First-principles data

gas-phase reaction PCl2(OEt) → PCl2 + OEt by PBE0-D3(BJ) → initial-state P-O bond length for the ligand that is lost 1.588 Å, total Wiberg-Mayer bond index to the leaving ligand 0.93, relaxed force constant of the bond that breaks 493 N/m, net charge on the dissociating ligand in the undissociated reactant from Bader analysis -0.73 e, electronic dissociation energy to unrelaxed fragments 377 kJ/mol